Calculated properties

1. Ru2CuO6 in P42/mnm, (100) surface, 4.5 Å film: vdW-DF vacuum work function 6.18 eV
2. YRe$_4$Si$_2$ in P4$_2$/mnm, #136, (001) face, 8.2 Å thin film: r²SCAN vacuum work function 4.57 eV
3. Sc$_3$GeS$_2$ in P$\bar{3}$m1, #164, (11$\bar{2}$0) face, 3.7 Å thin film: GGA-PBEsol vacuum work function 3.68 eV
4. La5PtZn4 in P4/mmm, (110) surface, 10.4 Å film: r²SCAN+SOC vacuum work function 2.86 eV
5. Ta$_3$Mo in C2/m, #12, (100) face, 4.6 Å thin film: HSE vacuum work function 4.64 eV
6. Ti$_2$CSb in R$\bar{3}$m, #166, (11$\bar{2}$0) face, 6.4 Å thin film: r²SCAN vacuum work function 3.91 eV
7. YSc$_2$Te$_4$ in C2/m, #12, (001) face, 6.4 Å thin film: r²SCAN vacuum work function 4.92 eV
8. TaMn$_2$Ge in Fm$\bar{3}$m, #225, (110) face, 8.3 Å thin film: WC vacuum work function 4.31 eV
9. TiSnS$_3$Se, neutral Ti-site vacancy in a sheet, 36-atom host supercell: GGA-PBEsol (remark: doubtful) vacuum work function 5.73 eV
10. IrCo$_7$Ni$_2$ in C2/m, #12, (100) face, 18.7 Å thin film: HSE vacuum work function 4.49 eV
11. Au$_6$Cu$_3$Ga$_2$ in P$\bar{1}$, #2, (100) face, 13.7 Å thin film: HSE (remark: doubtful: the cells may differ in a second way, such as a distortion that only some of them made, so their differences needn't come from the stated change) vacuum work function 4.62 eV
12. aluminium diboride in P6/mmm, #191, (11$\bar{2}$0) face, 7.5 Å thin film: r²SCAN+D3(BJ) vacuum work function 4.96 eV
13. Nb$_2$Co$_2$GaSb in I$\bar{4}$2d, #122, (110) face, 6.1 Å thin film: GGA-PBEsol vacuum work function 4.24 eV
14. Sr$_2$Ag$_2$In in P4/mbm, #127, (100) face, 8.1 Å thin film: GGA-PBEsol (remark: doubtful: this method may have relaxed the cell to another structure than the given one) vacuum work function 2.59 eV
15. Ti$_2$PdCu$_2$ in P4/nmm, #129, (110) face, 6.7 Å thin film: HSEsol vacuum work function 4.52 eV
16. La$_2$CuSi$_2$ in C2/m, #12, (010) face, 4.2 Å thin film: HISS vacuum work function 2.48 eV